We ran scalar-relativistic r2SCAN on a pair of neutral Y and Sn atoms in vacuum (lowest electronic state found, interaction energy divided by the bare nuclear Coulomb repulsion) (remark: not checked against measurements) and found that its ratio of the interatomic potential to the unscreened nuclear Coulomb repulsion at 0.3 Å is 0.122, its ratio of the interatomic potential to the unscreened nuclear Coulomb repulsion at 0.35 Å is 0.0977, its ratio of the interatomic potential to the unscreened nuclear Coulomb repulsion at 0.4 Å is 0.0772, its ratio of the interatomic potential to the unscreened nuclear Coulomb repulsion at 0.45 Å is 0.0616, its ratio of the interatomic potential to the unscreened nuclear Coulomb repulsion at 0.5 Å is 0.0503 and its ratio of the interatomic potential to the unscreened nuclear Coulomb repulsion at 0.6 Å is 0.0349. When an isolated pair of neutral Na and W atoms (lowest electronic state found, the interaction energy over the bare nuclei's repulsion) is calculated with scalar-relativistic r2SCAN (remark: not checked against measurements; lacks spin-orbit coupling, which matters here), the ratio of the interatomic potential to the unscreened nuclear Coulomb repulsion at 0.9 Å is 0.0111, the ratio of the interatomic potential to the unscreened nuclear Coulomb repulsion at 1 Å is 0.00815, the ratio of the interatomic potential to the unscreened nuclear Coulomb repulsion at 1.1 Å is 0.00595, the ratio of the interatomic potential to the unscreened nuclear Coulomb repulsion at 1.2 Å is 0.00428, the ratio of the interatomic potential to the unscreened nuclear Coulomb repulsion at 1.3 Å is 0.00311 and the ratio of the interatomic potential to the unscreened nuclear Coulomb repulsion at 1.4 Å is 0.00229. We ran scalar-relativistic r2SCAN on a pair of neutral Al and Cl atoms in vacuum (lowest electronic state found, interaction energy divided by the bare nuclear Coulomb repulsion) (remark: not checked against measurements) and found that its ratio of the interatomic potential to the unscreened nuclear Coulomb repulsion at 0.4 Å is 0.136, its ratio of the interatomic potential to the unscreened nuclear Coulomb repulsion at 0.45 Å is 0.113, its ratio of the interatomic potential to the unscreened nuclear Coulomb repulsion at 0.5 Å is 0.0924, its ratio of the interatomic potential to the unscreened nuclear Coulomb repulsion at 0.6 Å is 0.0635, its ratio of the interatomic potential to the unscreened nuclear Coulomb repulsion at 0.7 Å is 0.0455 and its ratio of the interatomic potential to the unscreened nuclear Coulomb repulsion at 0.8 Å is 0.0338. We ran scalar-relativistic r2SCAN on an isolated pair of neutral P and Rh atoms (lowest electronic state found, the interaction energy over the bare nuclei's repulsion) (remark: not checked against measurements) and found that its ratio of the interatomic potential to the unscreened nuclear Coulomb repulsion at 0.2 Å is 0.247, its ratio of the interatomic potential to the unscreened nuclear Coulomb repulsion at 0.25 Å is 0.189, its ratio of the interatomic potential to the unscreened nuclear Coulomb repulsion at 0.3 Å is 0.150, its ratio of the interatomic potential to the unscreened nuclear Coulomb repulsion at 0.35 Å is 0.122, its ratio of the interatomic potential to the unscreened nuclear Coulomb repulsion at 0.4 Å is 0.0982 and its ratio of the interatomic potential to the unscreened nuclear Coulomb repulsion at 0.45 Å is 0.0788. We ran scalar-relativistic r2SCAN on a pair of neutral Al and Hf atoms in vacuum (lowest electronic state found, interaction energy divided by the bare nuclear Coulomb repulsion) (remark: not checked against measurements; lacks spin-orbit coupling, which matters here) and found that its ratio of the interatomic potential to the unscreened nuclear Coulomb repulsion at 1.5 Å is 0.00153, its ratio of the interatomic potential to the unscreened nuclear Coulomb repulsion at 1.6 Å is 0.00107, its ratio of the interatomic potential to the unscreened nuclear Coulomb repulsion at 1.8 Å is 0.000464, its ratio of the interatomic potential to the unscreened nuclear Coulomb repulsion at 2 Å is 0.000121, its ratio of the interatomic potential to the unscreened nuclear Coulomb repulsion at 2.2 Å is -0.000125 and its ratio of the interatomic potential to the unscreened nuclear Coulomb repulsion at 2.4 Å is -0.000289. We ran scalar-relativistic r2SCAN on a pair of neutral Na and Ru atoms in vacuum (lowest electronic state found, interaction energy divided by the bare nuclear Coulomb repulsion) (remark: not checked against measurements) and found that its ratio of the interatomic potential to the unscreened nuclear Coulomb repulsion at 0.2 Å is 0.259, its ratio of the interatomic potential to the unscreened nuclear Coulomb repulsion at 0.25 Å is 0.199, its ratio of the interatomic potential to the unscreened nuclear Coulomb repulsion at 0.3 Å is 0.156, its ratio of the interatomic potential to the unscreened nuclear Coulomb repulsion at 0.35 Å is 0.125, its ratio of the interatomic potential to the unscreened nuclear Coulomb repulsion at 0.4 Å is 0.102 and its ratio of the interatomic potential to the unscreened nuclear Coulomb repulsion at 0.45 Å is 0.0843. When a pair of neutral Hf and Au atoms in vacuum (lowest electronic state found, interaction energy divided by the bare nuclear Coulomb repulsion) is calculated with scalar-relativistic r2SCAN (remark: not checked against measurements), the ratio of the interatomic potential to the unscreened nuclear Coulomb repulsion at 1 Å is 0.00363. We ran scalar-relativistic r2SCAN on an isolated pair of neutral Ni and Se atoms (lowest electronic state found, the interaction energy over the bare nuclei's repulsion) (remark: not checked against measurements) and found that its ratio of the interatomic potential to the unscreened nuclear Coulomb repulsion at 2 Å is -0.000509. We ran scalar-relativistic r2SCAN on an isolated pair of neutral Mo and I atoms (lowest electronic state found, the interaction energy over the bare nuclei's repulsion) (remark: not checked against measurements) and found that its ratio of the interatomic potential to the unscreened nuclear Coulomb repulsion at 2.4 Å is -0.000185. We ran scalar-relativistic r2SCAN on an isolated pair of neutral Zr and Hg atoms (lowest electronic state found, the interaction energy over the bare nuclei's repulsion) (remark: not checked against measurements) and found that its ratio of the interatomic potential to the unscreened nuclear Coulomb repulsion at 0.35 Å is 0.0817, its ratio of the interatomic potential to the unscreened nuclear Coulomb repulsion at 0.4 Å is 0.0643, its ratio of the interatomic potential to the unscreened nuclear Coulomb repulsion at 0.45 Å is 0.0506, its ratio of the interatomic potential to the unscreened nuclear Coulomb repulsion at 0.5 Å is 0.0400, its ratio of the interatomic potential to the unscreened nuclear Coulomb repulsion at 0.6 Å is 0.0262 and its ratio of the interatomic potential to the unscreened nuclear Coulomb repulsion at 0.7 Å is 0.0179. We ran scalar-relativistic r2SCAN on an isolated pair of neutral Ni and Ru atoms (lowest electronic state found, the interaction energy over the bare nuclei's repulsion) (remark: not checked against measurements) and found that its ratio of the interatomic potential to the unscreened nuclear Coulomb repulsion at 0.3 Å is 0.133, its ratio of the interatomic potential to the unscreened nuclear Coulomb repulsion at 0.35 Å is 0.105, its ratio of the interatomic potential to the unscreened nuclear Coulomb repulsion at 0.4 Å is 0.0828, its ratio of the interatomic potential to the unscreened nuclear Coulomb repulsion at 0.45 Å is 0.0664, its ratio of the interatomic potential to the unscreened nuclear Coulomb repulsion at 0.5 Å is 0.0542 and its ratio of the interatomic potential to the unscreened nuclear Coulomb repulsion at 0.6 Å is 0.0346. When a pair of neutral C and Ti atoms in vacuum (lowest electronic state found, interaction energy divided by the bare nuclear Coulomb repulsion) is calculated with scalar-relativistic r2SCAN (remark: not checked against measurements), the ratio of the interatomic potential to the unscreened nuclear Coulomb repulsion at 0.1 Å is 0.510, the ratio of the interatomic potential to the unscreened nuclear Coulomb repulsion at 0.125 Å is 0.447, the ratio of the interatomic potential to the unscreened nuclear Coulomb repulsion at 0.15 Å is 0.396, the ratio of the interatomic potential to the unscreened nuclear Coulomb repulsion at 0.2 Å is 0.311, the ratio of the interatomic potential to the unscreened nuclear Coulomb repulsion at 0.25 Å is 0.243 and the ratio of the interatomic potential to the unscreened nuclear Coulomb repulsion at 0.3 Å is 0.192. When a pair of neutral Ti and Pt atoms in vacuum (lowest electronic state found, interaction energy divided by the bare nuclear Coulomb repulsion) is calculated with scalar-relativistic r2SCAN (remark: not checked against measurements; r2SCAN's free Ti atom has a configuration that isn't the lowest in CCSD(T); lacks spin-orbit coupling, which matters here), the ratio of the interatomic potential to the unscreened nuclear Coulomb repulsion at 1.6 Å is 0.000129, the ratio of the interatomic potential to the unscreened nuclear Coulomb repulsion at 1.8 Å is -0.000227 and the ratio of the interatomic potential to the unscreened nuclear Coulomb repulsion at 2 Å is -0.000379. We ran scalar-relativistic r2SCAN on an isolated pair of neutral S and Ta atoms (lowest electronic state found, the interaction energy over the bare nuclei's repulsion) (remark: not checked against measurements; lacks spin-orbit coupling, which matters here) and found that its ratio of the interatomic potential to the unscreened nuclear Coulomb repulsion at 1.5 Å is 0.000758, its ratio of the interatomic potential to the unscreened nuclear Coulomb repulsion at 1.6 Å is 0.000248, its ratio of the interatomic potential to the unscreened nuclear Coulomb repulsion at 1.8 Å is -0.000392 and its ratio of the interatomic potential to the unscreened nuclear Coulomb repulsion at 2 Å is -0.000684. We ran scalar-relativistic r2SCAN on a pair of neutral Ti and Rb atoms in vacuum (lowest electronic state found, interaction energy divided by the bare nuclear Coulomb repulsion) (remark: not checked against measurements; r2SCAN's free Ti atom has a configuration that isn't the lowest in CCSD(T)) and found that its ratio of the interatomic potential to the unscreened nuclear Coulomb repulsion at 1.6 Å is 0.00175, its ratio of the interatomic potential to the unscreened nuclear Coulomb repulsion at 1.8 Å is 0.000906, its ratio of the interatomic potential to the unscreened nuclear Coulomb repulsion at 2 Å is 0.000459, its ratio of the interatomic potential to the unscreened nuclear Coulomb repulsion at 2.2 Å is 0.000227, its ratio of the interatomic potential to the unscreened nuclear Coulomb repulsion at 2.4 Å is 9.29e-05 and its ratio of the interatomic potential to the unscreened nuclear Coulomb repulsion at 2.6 Å is 1.19e-06. We ran scalar-relativistic r2SCAN on a pair of neutral Rh and Pd atoms in vacuum (lowest electronic state found, interaction energy divided by the bare nuclear Coulomb repulsion) (remark: not checked against measurements) and found that its ratio of the interatomic potential to the unscreened nuclear Coulomb repulsion at 1.4 Å is 0.00142, its ratio of the interatomic potential to the unscreened nuclear Coulomb repulsion at 1.5 Å is 0.000911, its ratio of the interatomic potential to the unscreened nuclear Coulomb repulsion at 1.6 Å is 0.000558, its ratio of the interatomic potential to the unscreened nuclear Coulomb repulsion at 1.8 Å is 0.000136, its ratio of the interatomic potential to the unscreened nuclear Coulomb repulsion at 2 Å is -5.13e-05 and its ratio of the interatomic potential to the unscreened nuclear Coulomb repulsion at 2.2 Å is -0.000119. We ran scalar-relativistic r2SCAN on a pair of neutral C and Tl atoms in vacuum (lowest electronic state found, interaction energy divided by the bare nuclear Coulomb repulsion) (remark: not checked against measurements; lacks spin-orbit coupling, which matters here) and found that its ratio of the interatomic potential to the unscreened nuclear Coulomb repulsion at 0.8 Å is 0.0175, its ratio of the interatomic potential to the unscreened nuclear Coulomb repulsion at 0.9 Å is 0.0121, its ratio of the interatomic potential to the unscreened nuclear Coulomb repulsion at 1 Å is 0.00835, its ratio of the interatomic potential to the unscreened nuclear Coulomb repulsion at 1.1 Å is 0.00574, its ratio of the interatomic potential to the unscreened nuclear Coulomb repulsion at 1.2 Å is 0.00386 and its ratio of the interatomic potential to the unscreened nuclear Coulomb repulsion at 1.3 Å is 0.00251. We ran scalar-relativistic r2SCAN on a pair of neutral Mn and Ta atoms in vacuum (lowest electronic state found, interaction energy divided by the bare nuclear Coulomb repulsion) (remark: not checked against measurements; lacks spin-orbit coupling, which matters here) and found that its ratio of the interatomic potential to the unscreened nuclear Coulomb repulsion at 1.6 Å is 2.61e-05, its ratio of the interatomic potential to the unscreened nuclear Coulomb repulsion at 1.8 Å is -0.000114 and its ratio of the interatomic potential to the unscreened nuclear Coulomb repulsion at 2 Å is -0.000157. We ran scalar-relativistic r2SCAN on an isolated pair of neutral C and Pb atoms (lowest electronic state found, the interaction energy over the bare nuclei's repulsion) (remark: not checked against measurements; lacks spin-orbit coupling, which matters here) and found that its ratio of the interatomic potential to the unscreened nuclear Coulomb repulsion at 1.4 Å is 0.00140, its ratio of the interatomic potential to the unscreened nuclear Coulomb repulsion at 1.5 Å is 0.000671, its ratio of the interatomic potential to the unscreened nuclear Coulomb repulsion at 1.6 Å is 0.000176, its ratio of the interatomic potential to the unscreened nuclear Coulomb repulsion at 1.8 Å is -0.000511 and its ratio of the interatomic potential to the unscreened nuclear Coulomb repulsion at 2 Å is -0.000826. When a pair of neutral Tc and Tl atoms in vacuum (lowest electronic state found, interaction energy divided by the bare nuclear Coulomb repulsion) is calculated with scalar-relativistic r2SCAN (remark: not checked against measurements), the ratio of the interatomic potential to the unscreened nuclear Coulomb repulsion at 0.9 Å is 0.00815 and the ratio of the interatomic potential to the unscreened nuclear Coulomb repulsion at 1 Å is 0.00568. We ran scalar-relativistic r2SCAN on a pair of neutral Mg and Ti atoms in vacuum (lowest electronic state found, interaction energy divided by the bare nuclear Coulomb repulsion) (remark: not checked against measurements) and found that its ratio of the interatomic potential to the unscreened nuclear Coulomb repulsion at 0.15 Å is 0.369, its ratio of the interatomic potential to the unscreened nuclear Coulomb repulsion at 0.2 Å is 0.282, its ratio of the interatomic potential to the unscreened nuclear Coulomb repulsion at 0.25 Å is 0.221, its ratio of the interatomic potential to the unscreened nuclear Coulomb repulsion at 0.3 Å is 0.180, its ratio of the interatomic potential to the unscreened nuclear Coulomb repulsion at 0.35 Å is 0.150 and its ratio of the interatomic potential to the unscreened nuclear Coulomb repulsion at 0.4 Å is 0.120. When an isolated pair of neutral V and Pt atoms (lowest electronic state found, the interaction energy over the bare nuclei's repulsion) is calculated with scalar-relativistic r2SCAN (remark: not checked against measurements; r2SCAN's free V atom has a configuration that isn't the lowest in CCSD(T); lacks spin-orbit coupling, which matters here), the ratio of the interatomic potential to the unscreened nuclear Coulomb repulsion at 1 Å is 0.00551, the ratio of the interatomic potential to the unscreened nuclear Coulomb repulsion at 1.1 Å is 0.00366, the ratio of the interatomic potential to the unscreened nuclear Coulomb repulsion at 1.2 Å is 0.00238, the ratio of the interatomic potential to the unscreened nuclear Coulomb repulsion at 1.3 Å is 0.00148, the ratio of the interatomic potential to the unscreened nuclear Coulomb repulsion at 1.4 Å is 0.000866 and the ratio of the interatomic potential to the unscreened nuclear Coulomb repulsion at 1.5 Å is 0.000446. When an isolated pair of neutral Be and Pt atoms (lowest electronic state found, the interaction energy over the bare nuclei's repulsion) is calculated with scalar-relativistic r2SCAN (remark: not checked against measurements; lacks spin-orbit coupling, which matters here), the ratio of the interatomic potential to the unscreened nuclear Coulomb repulsion at 0.7 Å is 0.0257, the ratio of the interatomic potential to the unscreened nuclear Coulomb repulsion at 0.8 Å is 0.0176, the ratio of the interatomic potential to the unscreened nuclear Coulomb repulsion at 0.9 Å is 0.0120, the ratio of the interatomic potential to the unscreened nuclear Coulomb repulsion at 1 Å is 0.00787, the ratio of the interatomic potential to the unscreened nuclear Coulomb repulsion at 1.1 Å is 0.00493 and the ratio of the interatomic potential to the unscreened nuclear Coulomb repulsion at 1.2 Å is 0.00285. We ran scalar-relativistic r2SCAN on a pair of neutral Ne and Pb atoms in vacuum (lowest electronic state found, interaction energy divided by the bare nuclear Coulomb repulsion) (remark: not checked against measurements; lacks spin-orbit coupling, which matters here) and found that its ratio of the interatomic potential to the unscreened nuclear Coulomb repulsion at 2.6 Å is 1.1e-05 and its ratio of the interatomic potential to the unscreened nuclear Coulomb repulsion at 2.8 Å is -2.27e-06. We ran scalar-relativistic r2SCAN on an isolated pair of neutral La and Ta atoms (lowest electronic state found, the interaction energy over the bare nuclei's repulsion) (remark: not checked against measurements) and found that its ratio of the interatomic potential to the unscreened nuclear Coulomb repulsion at 0.4 Å is 0.0578, its ratio of the interatomic potential to the unscreened nuclear Coulomb repulsion at 0.45 Å is 0.0449, its ratio of the interatomic potential to the unscreened nuclear Coulomb repulsion at 0.5 Å is 0.0356, its ratio of the interatomic potential to the unscreened nuclear Coulomb repulsion at 0.6 Å is 0.0233, its ratio of the interatomic potential to the unscreened nuclear Coulomb repulsion at 0.7 Å is 0.0155 and its ratio of the interatomic potential to the unscreened nuclear Coulomb repulsion at 0.8 Å is 0.0105. We ran scalar-relativistic r2SCAN on a pair of neutral C and Ge atoms in vacuum (lowest electronic state found, interaction energy divided by the bare nuclear Coulomb repulsion) (remark: not checked against measurements) and found that its ratio of the interatomic potential to the unscreened nuclear Coulomb repulsion at 0.125 Å is 0.416, its ratio of the interatomic potential to the unscreened nuclear Coulomb repulsion at 0.15 Å is 0.360, its ratio of the interatomic potential to the unscreened nuclear Coulomb repulsion at 0.2 Å is 0.272, its ratio of the interatomic potential to the unscreened nuclear Coulomb repulsion at 0.25 Å is 0.212, its ratio of the interatomic potential to the unscreened nuclear Coulomb repulsion at 0.3 Å is 0.171 and its ratio of the interatomic potential to the unscreened nuclear Coulomb repulsion at 0.35 Å is 0.141. We ran scalar-relativistic r2SCAN on a pair of neutral Cu and Pb atoms in vacuum (lowest electronic state found, interaction energy divided by the bare nuclear Coulomb repulsion) (remark: not checked against measurements) and found that its ratio of the interatomic potential to the unscreened nuclear Coulomb repulsion at 0.35 Å is 0.0851, its ratio of the interatomic potential to the unscreened nuclear Coulomb repulsion at 0.4 Å is 0.0667, its ratio of the interatomic potential to the unscreened nuclear Coulomb repulsion at 0.45 Å is 0.0531, its ratio of the interatomic potential to the unscreened nuclear Coulomb repulsion at 0.5 Å is 0.0424, its ratio of the interatomic potential to the unscreened nuclear Coulomb repulsion at 0.6 Å is 0.0269 and its ratio of the interatomic potential to the unscreened nuclear Coulomb repulsion at 0.7 Å is 0.0175. We ran scalar-relativistic r2SCAN on a pair of neutral Sb and Ir atoms in vacuum (lowest electronic state found, interaction energy divided by the bare nuclear Coulomb repulsion) (remark: not checked against measurements) and found that its ratio of the interatomic potential to the unscreened nuclear Coulomb repulsion at 0.4 Å is 0.0601, its ratio of the interatomic potential to the unscreened nuclear Coulomb repulsion at 0.45 Å is 0.0470, its ratio of the interatomic potential to the unscreened nuclear Coulomb repulsion at 0.5 Å is 0.0375, its ratio of the interatomic potential to the unscreened nuclear Coulomb repulsion at 0.6 Å is 0.0249, its ratio of the interatomic potential to the unscreened nuclear Coulomb repulsion at 0.7 Å is 0.0167 and its ratio of the interatomic potential to the unscreened nuclear Coulomb repulsion at 0.8 Å is 0.0113. When an isolated pair of neutral He and W atoms (lowest electronic state found, the interaction energy over the bare nuclei's repulsion) is calculated with scalar-relativistic r2SCAN (remark: not checked against measurements; lacks spin-orbit coupling, which matters here), the ratio of the interatomic potential to the unscreened nuclear Coulomb repulsion at 1.2 Å is 0.00491, the ratio of the interatomic potential to the unscreened nuclear Coulomb repulsion at 1.3 Å is 0.00347, the ratio of the interatomic potential to the unscreened nuclear Coulomb repulsion at 1.4 Å is 0.00254, the ratio of the interatomic potential to the unscreened nuclear Coulomb repulsion at 1.5 Å is 0.00195, the ratio of the interatomic potential to the unscreened nuclear Coulomb repulsion at 1.6 Å is 0.00148 and the ratio of the interatomic potential to the unscreened nuclear Coulomb repulsion at 1.8 Å is 0.000868. When a pair of neutral Pd and Ta atoms in vacuum (lowest electronic state found, interaction energy divided by the bare nuclear Coulomb repulsion) is calculated with scalar-relativistic r2SCAN (remark: not checked against measurements; lacks spin-orbit coupling, which matters here), the ratio of the interatomic potential to the unscreened nuclear Coulomb repulsion at 1.1 Å is 0.00318, the ratio of the interatomic potential to the unscreened nuclear Coulomb repulsion at 1.2 Å is 0.00212, the ratio of the interatomic potential to the unscreened nuclear Coulomb repulsion at 1.3 Å is 0.00138, the ratio of the interatomic potential to the unscreened nuclear Coulomb repulsion at 1.4 Å is 0.000873, the ratio of the interatomic potential to the unscreened nuclear Coulomb repulsion at 1.5 Å is 0.000524 and the ratio of the interatomic potential to the unscreened nuclear Coulomb repulsion at 1.6 Å is 0.000287. When an isolated pair of neutral Zn and Sn atoms (lowest electronic state found, the interaction energy over the bare nuclei's repulsion) is calculated with scalar-relativistic r2SCAN (remark: not checked against measurements), the ratio of the interatomic potential to the unscreened nuclear Coulomb repulsion at 2.2 Å is -2.83e-05 and the ratio of the interatomic potential to the unscreened nuclear Coulomb repulsion at 2.4 Å is -8.42e-05. When a pair of neutral S and Ti atoms in vacuum (lowest electronic state found, interaction energy divided by the bare nuclear Coulomb repulsion) is calculated with scalar-relativistic r2SCAN (remark: not checked against measurements), the ratio of the interatomic potential to the unscreened nuclear Coulomb repulsion at 0.15 Å is 0.356, the ratio of the interatomic potential to the unscreened nuclear Coulomb repulsion at 0.2 Å is 0.272, the ratio of the interatomic potential to the unscreened nuclear Coulomb repulsion at 0.25 Å is 0.218, the ratio of the interatomic potential to the unscreened nuclear Coulomb repulsion at 0.3 Å is 0.176, the ratio of the interatomic potential to the unscreened nuclear Coulomb repulsion at 0.35 Å is 0.140 and the ratio of the interatomic potential to the unscreened nuclear Coulomb repulsion at 0.4 Å is 0.113.